Simulation summary

PBEsol+DMFT predicts that hexagonal Hf-Co-Ga compound HfCo₂Ga (space group P6₃/mmc) has a max. long-lived d moment (PM state) of 0.273 μB and a largest instantaneous d-shell moment m_inst of 1.430 μB. PBEsol+DMFT predicts that a tetragonal Fe-Al compound Fe₂Al(001) slab (space group I4₁/amd) (11.2 Å film) has a max. long-lived d moment (PM state) of 1.843 μB and a largest instantaneous d-shell moment m_inst of 2.303 μB.